First-principles data

When ReF<sub>6</sub> + Si<sub>2</sub>Cl<sub>6</sub> → Re(SiCl<sub>3</sub>)F<sub>5</sub> + SiCl<sub>3</sub>F (silylation, gas phase) is calculated with transition-state theory with Eckart tunneling on PW6B95-D3(BJ)//ωB97X-D3(BJ) (remark: not checked against measurements; strong spin-orbit coupling is left out), the log10 of the rate constant in cm³ molecule⁻¹ s⁻¹ (100 °C, high-pressure limit) is -45.4, the log10 of the rate constant in cm³ molecule⁻¹ s⁻¹ (200 °C, high-pressure limit) is -39.1, the log10 of the rate constant in cm³ molecule⁻¹ s⁻¹ (300 °C, high-pressure limit) is -34.9 and the log10 of the rate constant in cm³ molecule⁻¹ s⁻¹ (400 °C, high-pressure limit) is -32.0.

We ran transition-state theory with Eckart tunneling on ωB97M-V//ωB97X-D3(BJ) on the gas-phase ligand exchange Sc(MeCp)3 + Al(CH3)3 → Sc(MeCp)2(CH3) + Al(MeCp)(CH3)2 (remark: not checked against measurements; overstated, as the saddle lies below the reactants) and found that its log10 of the rate constant in cm³ molecule⁻¹ s⁻¹ (100 °C, high-pressure limit) is -16.2, its log10 of the rate constant in cm³ molecule⁻¹ s⁻¹ (200 °C, high-pressure limit) is -16.1, its log10 of the rate constant in cm³ molecule⁻¹ s⁻¹ (300 °C, high-pressure limit) is -15.9 and its log10 of the rate constant in cm³ molecule⁻¹ s⁻¹ (400 °C, high-pressure limit) is -15.8.

We ran transition-state theory with Eckart tunneling on r²SCAN-D4//ωB97X-D3(BJ) on the formation of RhH(Me-amd)F(CO)<sub>2</sub> from Rh(Me-amd)(CO)<sub>2</sub> and HF by gas-phase oxidative addition (Me-amd: N,N'-dimethylacetamidinate) (remark: the same calculation in ωB97M-V missed its lab check on rates; may be far slower at low pressure) and found that its log10 of the rate constant in cm³ molecule⁻¹ s⁻¹ (100 °C, high-pressure limit) is -30.9, its log10 of the rate constant in cm³ molecule⁻¹ s⁻¹ (200 °C, high-pressure limit) is -27.1, its log10 of the rate constant in cm³ molecule⁻¹ s⁻¹ (300 °C, high-pressure limit) is -24.6 and its log10 of the rate constant in cm³ molecule⁻¹ s⁻¹ (400 °C, high-pressure limit) is -22.9.

We ran transition-state theory with Eckart tunneling on PW6B95-D3(BJ)//ωB97X-D3(BJ) on the gas-phase protolysis WCl5 + H2O2 → W(OOH)Cl4 + HCl (remark: the same calculation in ωB97M-V missed its lab check on rates; strong spin-orbit coupling is left out) and found that its log10 of the rate constant in cm³ molecule⁻¹ s⁻¹ (100 °C, high-pressure limit) is -16.3, its log10 of the rate constant in cm³ molecule⁻¹ s⁻¹ (200 °C, high-pressure limit) is -15.9, its log10 of the rate constant in cm³ molecule⁻¹ s⁻¹ (300 °C, high-pressure limit) is -15.5 and its log10 of the rate constant in cm³ molecule⁻¹ s⁻¹ (400 °C, high-pressure limit) is -15.2.

We ran transition-state theory with Eckart tunneling on PW6B95-D3(BJ)//ωB97X-D3(BJ) on the gas-phase formation of WO(C<sub>2</sub>H<sub>5</sub>)<sub>2</sub>F<sub>2</sub> and Zn(C<sub>2</sub>H<sub>5</sub>)F from WO(C<sub>2</sub>H<sub>5</sub>)F<sub>3</sub> and Zn(C<sub>2</sub>H<sub>5</sub>)<sub>2</sub> via ligand exchange (remark: not checked against measurements; overstated, as the saddle lies below the reactants) and found that its log10 of the rate constant in cm³ molecule⁻¹ s⁻¹ (100 °C, high-pressure limit) is -15.5, its log10 of the rate constant in cm³ molecule⁻¹ s⁻¹ (200 °C, high-pressure limit) is -15.7, its log10 of the rate constant in cm³ molecule⁻¹ s⁻¹ (300 °C, high-pressure limit) is -15.8 and its log10 of the rate constant in cm³ molecule⁻¹ s⁻¹ (400 °C, high-pressure limit) is -15.8.

We ran transition-state theory with Eckart tunneling on r²SCAN-D4//ωB97X-D3(BJ) on the gas-phase protolysis SiH(N(CH3)2)(NH2)2 + NH3 → Si(N(CH3)2)(NH2)3 + H2 (remark: the same calculation in ωB97M-V missed its lab check on rates) and found that its log10 of the rate constant in cm³ molecule⁻¹ s⁻¹ (100 °C, high-pressure limit) is -32.3, its log10 of the rate constant in cm³ molecule⁻¹ s⁻¹ (200 °C, high-pressure limit) is -28.6, its log10 of the rate constant in cm³ molecule⁻¹ s⁻¹ (300 °C, high-pressure limit) is -26.1 and its log10 of the rate constant in cm³ molecule⁻¹ s⁻¹ (400 °C, high-pressure limit) is -24.3.

When the gas-phase abstraction IrH(PF3)4 + NH2 → Ir(PF3)4 + NH3 is calculated with transition-state theory with Eckart tunneling on ωB97M-V//ωB97X-D3(BJ) (remark: not checked against measurements; overstated, as the saddle lies below the reactants; strong spin-orbit coupling is left out), the log10 of the rate constant in cm³ molecule⁻¹ s⁻¹ (100 °C, high-pressure limit) is -13.2, the log10 of the rate constant in cm³ molecule⁻¹ s⁻¹ (200 °C, high-pressure limit) is -13.2, the log10 of the rate constant in cm³ molecule⁻¹ s⁻¹ (300 °C, high-pressure limit) is -13.2 and the log10 of the rate constant in cm³ molecule⁻¹ s⁻¹ (400 °C, high-pressure limit) is -13.2.

When the gas-phase oxidative-addition pathway from PtCl₂(CO)₂ + SiHCl₃ to PtH(SiCl₃)Cl₂(CO)₂ is calculated with transition-state theory with Eckart tunneling on r²SCAN-D4//ωB97X-D3(BJ) (remark: the same calculation in ωB97M-V missed its lab check on rates; may be far slower at low pressure), the log10 of the rate constant in cm³ molecule⁻¹ s⁻¹ (100 °C, high-pressure limit) is -31.4, the log10 of the rate constant in cm³ molecule⁻¹ s⁻¹ (200 °C, high-pressure limit) is -27.9, the log10 of the rate constant in cm³ molecule⁻¹ s⁻¹ (300 °C, high-pressure limit) is -25.6 and the log10 of the rate constant in cm³ molecule⁻¹ s⁻¹ (400 °C, high-pressure limit) is -24.0.

We ran transition-state theory with Eckart tunneling on ωB97M-V//ωB97X-D3(BJ) on the gas-phase ligand exchange Ti(N(CH3)2)3Cp + Al(CH3)3 → Ti(N(CH3)2)2(CH3)Cp + Al(N(CH3)2)(CH3)2 (remark: not checked against measurements; overstated, as the saddle lies below the reactants) and found that its log10 of the rate constant in cm³ molecule⁻¹ s⁻¹ (100 °C, high-pressure limit) is -18.2, its log10 of the rate constant in cm³ molecule⁻¹ s⁻¹ (200 °C, high-pressure limit) is -18.1, its log10 of the rate constant in cm³ molecule⁻¹ s⁻¹ (300 °C, high-pressure limit) is -18.0 and its log10 of the rate constant in cm³ molecule⁻¹ s⁻¹ (400 °C, high-pressure limit) is -17.8.

When the gas-phase insertion pathway from SiCl(CH<sub>3</sub>)<sub>3</sub> + GeH<sub>2</sub> to CH<sub>3</sub>GeH<sub>2</sub>SiCl(CH<sub>3</sub>)CH<sub>3</sub> is calculated with transition-state theory with Eckart tunneling on r²SCAN-D4//ωB97X-D3(BJ) (remark: the same calculation in ωB97M-V missed its lab check on rates; may be far slower at low pressure), the log10 of the rate constant in cm³ molecule⁻¹ s⁻¹ (100 °C, high-pressure limit) is -22.1, the log10 of the rate constant in cm³ molecule⁻¹ s⁻¹ (200 °C, high-pressure limit) is -20.5, the log10 of the rate constant in cm³ molecule⁻¹ s⁻¹ (300 °C, high-pressure limit) is -19.3 and the log10 of the rate constant in cm³ molecule⁻¹ s⁻¹ (400 °C, high-pressure limit) is -18.5.

When the gas-phase abstraction Ti(CH3)2Cp2 + H → Ti(CH2)(CH3)Cp2 + H2 is calculated with transition-state theory with Eckart tunneling on r²SCAN-D4//ωB97X-D3(BJ) (remark: not checked against measurements), the log10 of the rate constant in cm³ molecule⁻¹ s⁻¹ (100 °C, high-pressure limit) is -9.8, the log10 of the rate constant in cm³ molecule⁻¹ s⁻¹ (200 °C, high-pressure limit) is -9.9, the log10 of the rate constant in cm³ molecule⁻¹ s⁻¹ (300 °C, high-pressure limit) is -10.0 and the log10 of the rate constant in cm³ molecule⁻¹ s⁻¹ (400 °C, high-pressure limit) is -10.0.

When the gas-phase oxidative addition IrH(CO)3 + CH3CH2I → IrH(C2H5)I(CO)3 is calculated with transition-state theory with Eckart tunneling on ωB97M-V//ωB97X-D3(BJ) (remark: this method missed its lab check on rates; may be far slower at low pressure; backside and radical paths weren't searched), the log10 of the rate constant in cm³ molecule⁻¹ s⁻¹ (100 °C, high-pressure limit) is -31.0, the log10 of the rate constant in cm³ molecule⁻¹ s⁻¹ (200 °C, high-pressure limit) is -27.7, the log10 of the rate constant in cm³ molecule⁻¹ s⁻¹ (300 °C, high-pressure limit) is -25.6 and the log10 of the rate constant in cm³ molecule⁻¹ s⁻¹ (400 °C, high-pressure limit) is -24.0.